DFT results

c-C5H5(a) → c-[CCHCHCHCH](a) + H(a) on Ru(101̄5) by rev-vdW-DF2 (remark: not checked against measurements) → reaction energy for separately adsorbed reactants and products -0.31 eV
decomposition of surface-bound H₂ to 2 surface-bound hydrogen atoms on Mo(110) already carrying 10.7 O per nm², 1.12 nm² cell by r2SCAN+rVV10//rev-vdW-DF2 (remark: not checked against measurements; the layer rearranges into a lower form than its reference; the layer has a lower arrangement that the search missed) → reaction energy for separately adsorbed reactants and products -0.77 eV
amorphous SiO₂ with 4.1 OH/nm², reaction O-H* + HfCp(NMe2)3 → O-Hf(C5H5)(NMe2)2* + HNMe2 (HfCp(NMe2)3 = (cyclopentadienyl)tris(dimethylamido)hafnium) at a full inhibitor layer of methanesulfonic acid (bound by MeSO3H + OH* → CH3SO3* + H2O; 3.4 per nm²), less one molecule per cell,, 1.45 nm² cell by optB88-vdW//r2SCAN+rVV10 (remark: not checked against measurements; one patch of a glass that a learned potential made; the slab has a lower form) → reaction energy between isolated reactants and isolated products -0.80 eV
Ir–CH₃C(O)CC(CH₃)O bond cleavage in adsorbed Ir(CH₃C(O)CC(CH₃)O) on Ir(211), with both fragments staying adsorbed by r2SCAN+rVV10//rev-vdW-DF2 (remark: this method puts whole depositions too far uphill) → reaction energy for separately adsorbed reactants and products -0.13 eV
elementary step AlHF* + * → AlH* + F* on W(110) by rev-vdW-DF2 (remark: this method puts whole depositions too far uphill) → reaction energy for separately adsorbed reactants and products 0.98 eV
elementary step SiH₃I* + * → SiH₂I* + H* on Cu(111) by optB88-vdW//rev-vdW-DF2 (remark: not checked against measurements) → reaction energy for separately adsorbed reactants and products -0.69 eV